First-principles data

Within GGA-PBE, orthorhombic LiAg3Pd2H4 (Amm2, #38) (uniaxially strained by -1% along [100]) is found to have a volume of 11 Å³ per atom. Within r²SCAN, a sheet of InGaSSe (+0.5% biaxial strain in its plane) is found to have an energy relative to the unstrained cell of 0.366 meV/atom, a mean in-plane stress, positive in tension of 0.453 N/m and a hole mass (harmonic mean over directions) of 2.796 m_e. trigonal Hf4Nb (P-3m1, #164) (at 2 GPa) was studied in AM05, where its density of states within about 0.2 eV of the Fermi level equals 0.896 states/eV per atom. Within optB88-vdW, cubic GeS (Fm-3m, #225) (remark: doubtful: it includes the strain energy of another functional's geometry) is found to have a formation energy of -0.4 eV per atom. Experimentally, GeS (Pnma) has a formation enthalpy of -69 kJ/mol (298 K).